Computed values

Formula  Space group  System  Method  Remark  Overall ΔE per removed atom [eV]
glassy AlOF  -  reaction Al* + 3 F* + 3 SiI4(g) → Al vacancy + AlI3(g) + 3 SiFI3(g) at a top Al atom (originally bonded to 4 F and 2 O), rebuilt surface geometry, in-plane cell area 1.39 nm²  HSE06-D3(BJ)//r2SCAN+rVV10  r2SCAN+rVV10 missed its lab check on which materials etch; one site of one small amorphous model  4.71
fluorinated α-Al2O3(0001), with 15.3 F per nm²  -  reaction Al* + 3 F* + 3 HI(g) → Al vacancy + AlI3(g) + 3 HF(g) at a top Al atom (originally bonded to 3 O and 3 F), 1.37 nm² cell  r2SCAN+rVV10  this method missed its lab check on which materials etch  5.81
fluorinated monoclinic HfO2(-111), with 18.3 F per nm²  -  reaction Hf* + 4 F* + CF3COOH(g) → Hf vacancy + HfF3(CF3COO)(g) + HF(g) at a top Hf atom (originally bonded to already come out onto the surface, 6.3 Å from its site, and has 6 F), in a rebuilt form of the surface, 1.31 nm² cell  ωB97M-V//r2SCAN+rVV10  r2SCAN+rVV10 missed its lab check on which materials etch; the surface has many rebuilt forms, and lower ones may exist; the surface is metastable, as it has a lower form  3.18
HfF4(100)  -  reaction Hf* + 4 F* + 2 HCl(g) → Hf vacancy + HfF2Cl2(g) + 2 HF(g) at a top Hf atom (originally bonded to 6 F), surface area of 1.52 nm² per cell  ωB97M-V//r2SCAN+rVV10  r2SCAN+rVV10 missed its lab check on which materials etch  4.05
amorphous AlF3  -  reaction Al* + 3 F* + 2 C2H6(g) → Al vacancy + AlF(C2H5)2(g) + 2 HF(g) at a top Al atom (originally bonded to 5 F), 1.39 nm² cell  rev-vdW-DF2//r2SCAN+rVV10  r2SCAN+rVV10 missed its lab check on which materials etch; one site of one small amorphous model  7.50
InF3(01-12)  -  reaction In* + 3 F* + HI(g) → In vacancy + InF2I(g) + HF(g) at a top In atom (originally bonded to 6 F), surface area of 1.17 nm² per cell  rev-vdW-DF2//r2SCAN+rVV10  r2SCAN+rVV10 missed its lab check on which materials etch  3.28
CaF2 (bulk)  Fm-3m  etch reaction CaF2(s) + Hacac(g) → CaF(acac)(g) + HF(g)  rev-vdW-DF2//r2SCAN+rVV10  only r2SCAN+rVV10 has a lab check's verdict  3.61
adsorbate-free wurtzite ZnO(10-10)  -  reaction Zn* + 2 HCl(g) + 2 PEt3(g) → Zn vacancy holding 2 H + ZnCl2(PEt3)2(g) at a top Zn atom (originally bonded to 3 O), surface area of 1.34 nm² per cell  r2SCAN+rVV10  not checked against measurements  -3.60
LaCl3(10-10)  -  reaction La* + 3 Cl* + 2 Hhfac(g) → La vacancy + LaCl(hfac)2(g) + 2 HCl(g) at a top La atom (originally bonded to 8 Cl), surface area of 1.96 nm² per cell  r2SCAN+rVV10  this method missed its lab check on which materials etch  3.93
F-terminated m-HfO2(-111) (18.3 F nm⁻²)  -  reaction Hf* + 4 F* + 2 Hhfac(g) → Hf vacancy + HfF2(hfac)2(g) + 2 HF(g) at a top Hf atom (originally bonded to already come out onto the surface, 6.3 Å from its site, and has 6 F), rebuilt surface geometry, in-plane cell area 1.31 nm²  ωB97M-V//r2SCAN+rVV10  r2SCAN+rVV10 missed its lab check on which materials etch; the surface has many rebuilt forms, and lower ones may exist; the surface is metastable, as it has a lower form  2.31
ZnF2 (bulk)  P42/mnm  etch reaction ZnF2(s) + HNMe2(g) → ZnF(NMe2)(g) + HF(g)  rev-vdW-DF2//r2SCAN+rVV10  only r2SCAN+rVV10 has a lab check's verdict  2.69
MgF2(110)  -  reaction Mg* + 2 F* + 2 Ga(NMe2)3(g) → Mg vacancy + Mg(NMe2)2(g) + 2 GaF(NMe2)2(g) at a top Mg atom (originally bonded to 5 F), surface area of 1.58 nm² per cell  ωB97M-V//r2SCAN+rVV10  r2SCAN+rVV10 missed its lab check on which materials etch  7.44
HfF4 (bulk)  C2/c  etch reaction HfF4(s) + THF(g) → HfF4(THF)(g)  HSE06-D3(BJ)//r2SCAN+rVV10  only r2SCAN+rVV10 has a lab check's verdict  1.41
GaF3(01-12) at its sixfold site  -  reaction Ga* + 3 F* + 2 CH4(g) → Ga vacancy + GaF(CH3)2(g) + 2 HF(g) at a top Ga atom (originally bonded to 6 F), 2.01 nm² cell  ωB97M-V//r2SCAN+rVV10  r2SCAN+rVV10 missed its lab check on which materials etch  5.87
CuCl2 (bulk)  C2/m  etch reaction CuCl2(s) + 2 H2(g) → CuH2(g) + 2 HCl(g)  r2SCAN+rVV10  -  4.55
NiCl2 (bulk)  R-3m  etch reaction NiCl2(s) + NH3(g) → NiCl2(NH3)(g)  r2SCAN+rVV10  -  1.30
CoCl2 (bulk)  R-3m  etch reaction CoCl2(s) + THF(g) → CoCl2(THF)(g)  r2SCAN+rVV10  -  1.25
LaF3(0001)  -  reaction La* + 3 F* + 2 H(Me2amd)(g) → La vacancy + LaF(Me2amd)2(g) + 2 HF(g) (Me2amd = N,N'-dimethylacetamidinate) at a top La atom (originally bonded to 9 F), surface area of 1.33 nm² per cell  HSE06-D3(BJ)//r2SCAN+rVV10  r2SCAN+rVV10 missed its lab check on which materials etch  6.70
fluorinated (110) surface of rutile SnO2 bearing 9.3 F atoms per nm²  -  reaction Sn* + 4 F* + 2 SiH4(g) → Sn vacancy + SnH2F2(g) + 2 SiH3F(g) at a top Sn atom (originally bonded to 5 O and 1 F), surface area of 1.29 nm² per cell  HSE06-D3(BJ)//r2SCAN+rVV10  r2SCAN+rVV10 missed its lab check on which materials etch; sensitive to the slab's thickness  3.91
Co bulk crystal  P63/mmc  etch reaction Co(s) + H(Me2amd)(g) → Co(Me2amd)(g) + 0.5 H2(g) (Me2amd = N,N'-dimethylacetamidinate)  r2SCAN+rVV10  -  3.76
β-ZrF4(-111)  -  reaction Zr* + 4 F* + 3 HCl(g) → Zr vacancy + ZrFCl3(g) + 3 HF(g) at a top Zr atom (originally bonded to 6 F), 1.80 nm² cell  HSE06-D3(BJ)//r2SCAN+rVV10  r2SCAN+rVV10 missed its lab check on which materials etch  2.85
MgCl2(10-14)  -  reaction Mg* + 2 Cl* + 2 NH3(g) → Mg vacancy + Mg(NH2)2(g) + 2 HCl(g) at a top Mg atom (originally bonded to 5 Cl), 1.56 nm² cell  r2SCAN+rVV10  this method missed its lab check on which materials etch  6.48
fluorinated In2O3(111) surface of the bixbyite phase at a F coverage of 3.4 nm⁻²  -  reaction In* + 3 F* + HNMe2(g) → In vacancy + InF2(NMe2)(g) + HF(g) at a top In atom (originally bonded to 3 O and 3 F), surface area of 1.78 nm² per cell  ωB97M-V//r2SCAN+rVV10  r2SCAN+rVV10 missed its lab check on which materials etch  7.05
MnCl2(10-14)  -  reaction Mn* + 2 Cl* + PMe3(g) → Mn vacancy + MnCl2(PMe3)(g) at a top Mn atom (originally bonded to 5 Cl), 1.58 nm² cell  rev-vdW-DF2//r2SCAN+rVV10  not checked against measurements  1.25